Calculated properties

In3GaSe4 in Cm, Zn substituting for In (site 3 of 3), 1 in 12 by PET-OMat-S (machine-learned potential) (remark: doubtful: it includes the strain energy of another functional's geometry) → substitution energy 0.34 eV